a free-standing (-111) film of 5 cation layers cut from monoclinic (P21/c) Hf0.5Zr0.5O2, Hf and Zr in alternate planes, with 2 × (O replaced by NH) on each face per 44 Å² cell by one-shot HSE06 on r2SCAN+rVV10 orbitals and geometries (remark: not checked against measurements) -> surface energy per unit area (mean of both faces, relative to the crystal and free NH3 and H2O at 0 K) 1.76 J/m^2, ΔE vs. bulk m-phase (P21/c) and free NH₃ and H₂O at 0 K 483.0 meV per cation, formation energy per NH replacing one O of the pristine slab, using NH₃ and producing H₂O (negative if favorable) 0.930 eV